At the DFT-r2SCAN level, S_C at the C core of the 90° Shockley partial dislocation in cubic SiC (carborundum) (space group F-43m) (Burgers vector 1/6⟨112⟩, line along ⟨110⟩, glide plane (111), core structure: glide set, with the double-period reconstruction, one defect per 12.3 Å of line) (remark: this method missed its lab check in Si) shows a segregation energy to the dislocation with E<sub>F</sub> at VBM + 0.52 eV, sign chosen so that positive means attraction of 0.90 eV and a segregation energy to the dislocation with E<sub>F</sub> at VBM + 1.72 eV, sign chosen so that positive means attraction of 2.09 eV.